Simulation summary

Formula; Symmetry; System; Method; Remark; Result
orthorhombic cesium copper oxide CsCuO; Cmcm; -; DD-PBE0; -; calculated direct gap E_g,dir 3.204 eV
rhombohedral Ga4BAs5; R3m; -; HISS; -; calculated direct gap E_g,dir 0.936 eV
orthorhombic zirconium germanate; Cmmm; (010) in-plane biaxial strain of +1.6%; DD-r2SCANH; -; calculated direct gap E_g,dir 3.564 eV
tetragonal strontium magnesium hydride SrMg2H6; P4/mmm; at 4 gigapascals; DD-r2SCANH; -; calculated direct gap E_g,dir 4.964 eV
orthorhombic Hg2MgSeTe2; Imm2; at 3 gigapascals; r2SCANh+SOC; -; calculated direct gap E_g,dir 0.747 eV
monoclinic lutetium arsenate; P2/c; lattice parameters set to LuVO4 values; DFT-HSE06; -; calculated direct gap E_g,dir 4.632 eV
tetragonal beryllium zinc sulfide BeZn4S5; I-4m2; (001) in-plane biaxial strain of +2.4%; AM05; -; calculated direct gap E_g,dir 2.523 eV
half-Heusler ZrPdGe; -; -; GW (G0W0 from PBE); -; calculated direct gap E_g,dir 1.796 eV
monoclinic strontium aluminum arsenide Sr3Al2As4; C2/c; (100) in-plane biaxial strain of +0.75%; PBEsol+D3(BJ); -; calculated direct gap E_g,dir 1.133 eV
tetragonal GaAl2BN4; I-4; under biaxial strain of -3% in the (001) plane, other dimensions fixed; DFT-HSE06; -; calculated direct gap E_g,dir 4.460 eV
rhombohedral silver hexafluoroantimonate; R-3; -; DFT-HSE06; -; "calculated direct gap E_g,dir 4.119 eV; Hill-averaged shear modulus G_H 3.52 GPa; modulus of elasticity (Hill average) 8.21 GPa; elastic stiffness constant C11 8.08 GPa; elastic stiffness constant C12 -0.91 GPa; elastic stiffness constant C13 4.40 GPa"
tetragonal ordered Hf0.5Zr0.5O2; P-4m2; shear strain of +1.5% between the [001] and [110] directions; vdW-DF-cx; -; calculated direct gap E_g,dir 4.220 eV
rhombohedral molybdenum bromide MoBr6; R-3; at 8 gigapascals; B1WC; doubtful; calculated direct gap E_g,dir 0.362 eV
monoclinic palladium copper oxide PdCuO2; C2/m; -; DFT-HSE06; -; calculated direct gap E_g,dir 1.362 eV
delafossite silver aluminate; R-3m; (0001) in-plane biaxial strain of +1.6%; r2SCAN0; -; calculated direct gap E_g,dir 5.259 eV
tetragonal Ag2Bi2O2SSe; P4mm; -; HSE06+D3(BJ); -; "calculated direct gap E_g,dir 1.589 eV; hole effective mass m_h* harmonically averaged over directions 0.452 m0"
CdZn3SeTe3; Amm2; -; evGW0@r2SCAN; -; calculated direct gap E_g,dir 2.047 eV
rhombohedral scandium silver selenide ScAgSe2; R3m; -; DFT-PBEsol; -; calculated direct gap E_g,dir 1.362 eV
tetragonal cesium zinc titanium telluride Cs2ZnTiTe4; I-42m; -; evGW0@PBEsol; -; calculated direct gap E_g,dir 3.164 eV
monoclinic Lu4N2O3; C2/m; -; DFT-HSE06; -; calculated direct gap E_g,dir 3.281 eV
trigonal ordered W0.75Mo0.25S0.5Se1.5; P3m1; -; GFN1-xTB (tight binding); doubtful: it relaxed to a cell whose proportions differ from the given one's by over 8%; calculated direct gap E_g,dir 1.139 eV
Na3H2At; I4/mmm; +2% biaxial strain in the (001) plane, other dimensions held; HISS+SOC; -; calculated direct gap E_g,dir 4.209 eV
CdI2-type silicon disulfide; -; under biaxial strain of +3% in the (0001) plane, other dimensions fixed; HSE06+D3; -; "calculated direct gap E_g,dir 2.820 eV; E_strained − E_unstrained 24.49 meV per atom; ⟨σ_∥⟩ (tension positive) 6.759 GPa"
rhombohedral aluminum carbide; -; -; r2SCAN-L; -; calculated direct gap E_g,dir 2.232 eV
rhombohedral ordered Sn0.5Ge1.5O3; R3; at 1.5 gigapascals; rVV10; -; calculated direct gap E_g,dir 2.961 eV
tetragonal aluminum niobate; I-4m2; initial structure: I-4m2; DFT (LDA); -; calculated direct gap E_g,dir 1.763 eV
rhombohedral LaTeF; R-3m; -; DFT-HSE06; -; calculated direct gap E_g,dir 2.172 eV
rhombohedral ordered Rb0.8K0.2H; R-3m; (0001) in-plane biaxial strain of -1%; DFT-HSE06; -; calculated direct gap E_g,dir 3.976 eV
monoclinic OsAsSe; P21/c; -; DFT-HSE06; -; calculated direct gap E_g,dir 2.023 eV
hexagonal ordered RbGaSi0.5Ge0.5; P-6m2; (0001) in-plane biaxial strain of +1%; DFT (LDA); doubtful: the gap is so narrow that the bands may be crossed or inverted; calculated direct gap E_g,dir 0.230 eV
MgLu2HfO6; R-3; -; TASK; -; calculated direct gap E_g,dir 6.487 eV
rhombohedral calcium magnesium selenide CaMgSe2; R-3m; -; r2SCANh; -; calculated direct gap E_g,dir 3.958 eV